Calculated properties

We ran r²SCAN on YTi3Fe8 (space group R3m) and found that its nearest neighbours (Fe–Fe) is 2.42 Å, its nearest neighbours (Ti–Fe) is 2.79 Å and its nearest neighbours (Y–Fe) is 2.89 Å.
We ran r2SCAN+rVV10 on Pm3TmS6 (space group R-3) and found that its nearest neighbours (Tm–S) is 2.64 Å and its nearest neighbours (Pm–S) is 2.77 Å.
When Y5SiSe5 (space group C2/m) is calculated with r2SCAN+rVV10, the nearest neighbours (Y–Se) is 2.81 Å and the nearest neighbours (Y–Si) is 2.81 Å.
When Pd2AuIn (space group P4/mmm) is calculated with r²SCAN, the nearest neighbours (Pd–Au) is 2.84 Å and the nearest neighbours (Pd–In) is 2.84 Å.
When Ca3Pd4P4 (space group Pmmm) is calculated with r²SCAN, the nearest neighbours (P–P) is 2.25 Å, the nearest neighbours (Pd–P) is 2.34 Å, the nearest neighbours (Ca–Pd) is 3.05 Å and the nearest neighbours (Ca–P) is 3.06 Å.
We ran r2SCAN+rVV10 on Mg3CdTe4 (space group P-43m) and found that its nearest neighbours (Mg–Te) is 2.79 Å and its nearest neighbours (Cd–Te) is 2.83 Å.
We ran r²SCAN on Ni2RhZn4 (space group I4/mmm) and found that its nearest neighbours (Ni–Zn) is 2.49 Å and its nearest neighbours (Rh–Zn) is 2.49 Å.
When Na2Nb2SeS3 (space group P3m1) is calculated with r²SCAN, the nearest neighbours (Nb–S) is 2.52 Å, the nearest neighbours (Nb–Se) is 2.61 Å and the nearest neighbours (Na–S) is 2.80 Å.
We ran r²SCAN on FeRuP2 (space group P2_1/m) and found that its nearest neighbours (Fe–P) is 2.23 Å and its nearest neighbours (Ru–P) is 2.34 Å.
When RhCuZnGa (space group F-43m) is calculated with r²SCAN, the nearest neighbours (Cu–Zn) is 2.57 Å, the nearest neighbours (Rh–Ga) is 2.57 Å and the nearest neighbours (Rh–Zn) is 2.57 Å.
When C10H5ClF2N2OS (space group P-1) is calculated with r2SCAN+rVV10, the nearest neighbours (H–N) is 1.04 Å, the nearest neighbours (C–H) is 1.08 Å, the nearest neighbours (C–O) is 1.23 Å, the nearest neighbours (C–N) is 1.31 Å, the nearest neighbours (C–F) is 1.34 Å and the nearest neighbours (C–C) is 1.36 Å.
When BiHgI (space group C2/m) is calculated with r2SCAN+rVV10, the nearest neighbours (Bi–Hg) is 2.79 Å and the nearest neighbours (Hg–I) is 2.99 Å.
We ran r2SCAN+rVV10 on CsLi2Br3 (space group Pbcn) and found that its nearest neighbours (Li–Br) is 2.45 Å and its nearest neighbours (Cs–Br) is 3.72 Å.
We ran r²SCAN on Ag7Al2 (space group P-3m1) and found that its nearest neighbours (Ag–Ag) is 2.74 Å and its nearest neighbours (Ag–Al) is 2.74 Å.
When ordered Ga0.25Al0.75Sb (space group P-43m) is calculated with r2SCAN+rVV10, the nearest neighbours (Ga–Sb) is 2.65 Å and the nearest neighbours (Al–Sb) is 2.66 Å.
We ran r²SCAN on Sr2PtGa4Ge3 (space group P-4m2) and found that its nearest neighbours (Ga–Ge) is 2.58 Å, its nearest neighbours (Pt–Ga) is 2.58 Å and its nearest neighbours (Sr–Pt) is 3.36 Å.
When Fe4AuAl5 (space group P4/mmm) is calculated with r²SCAN, the nearest neighbours (Fe–Al) is 2.49 Å and the nearest neighbours (Au–Al) is 2.75 Å.
When TiV5Cr6 (space group Immm) is calculated with r²SCAN, the nearest neighbours (V–Cr) is 2.55 Å and the nearest neighbours (Ti–Cr) is 2.61 Å.
We ran r2SCAN+U on Ba4La4Cu4O9(BO3)3 (space group Pmm2) and found that its nearest neighbours (B–O) is 1.37 Å, its nearest neighbours (Cu–O) is 1.94 Å, its nearest neighbours (La–O) is 2.40 Å and its nearest neighbours (Ba–O) is 2.73 Å.
We ran r2SCAN+rVV10 on Ba3La2UAs6 (space group C2/m) and found that its nearest neighbours (U–As) is 2.81 Å, its nearest neighbours (La–As) is 3.08 Å and its nearest neighbours (Ba–As) is 3.27 Å.
We ran r2SCAN+rVV10 on C12H10Na2O6P2 (space group C2/c) and found that its nearest neighbours (H–O) is 1.01 Å, its nearest neighbours (H–C) is 1.08 Å, its nearest neighbours (C–C) is 1.39 Å, its nearest neighbours (P–O) is 1.51 Å and its nearest neighbours (Na–O) is 2.26 Å.
We ran r²SCAN on Zn2TiO4 (space group C2/m) and found that its nearest neighbours (Zn–O) is 1.88 Å and its nearest neighbours (Ti–O) is 1.96 Å.
We ran r²SCAN on Pa3Hg (space group P4/mmm) and found that its nearest neighbours (Pa–Hg) is 3.18 Å and its nearest neighbours (Pa–Pa) is 3.18 Å.
We ran r²SCAN on ZrRuAs (space group Pnma) and found that its nearest neighbours (Ru–As) is 2.48 Å and its nearest neighbours (Zr–As) is 2.82 Å.